{"compound": "m-hafnia", "system": "Hg_Hf, M_tot = 1 μ_B at q = -3, M_tot = 0 μ_B at q = -4, metastable state at q = -3", "method": "DFT-r2SCAN", "remark": "one charge is never the lowest (negative U); it has rearranged away from the named sites; the host also self-traps holes; such values missed their lab check", "emission bandwidth at 0 K for hole capture by a center of charge -4 [eV]": 0.44}
{"compound": "4H-SiC", "space_group": "P63mc", "system": "interstitial C, net spin 2 μB at charge 0 and 1 μB at charge -1, in a metastable form at charge -1", "method": "DD-r2SCAN", "remark": "the spin is unsure; such values missed their lab check", "emission bandwidth at 0 K for hole capture by a center of charge -1 [eV]": 0.43}
{"compound": "β-silicon nitride", "space_group": "P63/m", "system": "C_N, 3-coordinate N site, mean N–Si bond length 1.73 Å, spin-only moments 1 μB (charge 0) and 0 μB (charge -1), charge -1 in a higher-lying local minimum", "method": "DFT-HSE06", "remark": "such values missed their lab check", "free-to-bound emission linewidth at 0 K (electron capture in charge state 0) [eV]": 0.65, "emission bandwidth at 0 K for hole capture by a center of charge -1 [eV]": 0.63}
{"compound": "diamond cubic Si", "space_group": "Fd-3m", "system": "Pt on Si's site next to interstitial H, net spin 0 μB at charge +1 and 1 μB at charge 0", "method": "DD-r2SCAN", "remark": "such values missed their lab check", "free-to-bound emission linewidth at 0 K (electron capture in charge state +1) [eV]": 0.08, "emission bandwidth at 0 K for hole capture by a center of charge 0 [eV]": 0.05}
{"compound": "gallium(III) nitride", "system": "(Sc_Ga–V_N) defect complex, spin state with total moment 0 μB for defect charge +1 and 1 μB for defect charge 0", "method": "HISS", "remark": "such values missed their lab check", "emission bandwidth at 0 K for hole capture by a center of charge 0 [eV]": 0.41}